monoclinic hafnium dioxide (P21/c, no. 14), F_O-F_i associate, charge 0, on the O site with 3 Hf at 2.04 to 2.14 Å, atom: Hf with 6 O at 2.04 to 2.29 Å and 2 F at 2.27 to 2.47 Å, 2.3 Å from the defect
functional: DFT (r2SCAN)
Bader charge of Hf (ground state): 2.68 e
change in the Bader charge of Hf (from the perfect crystal): 0.03 e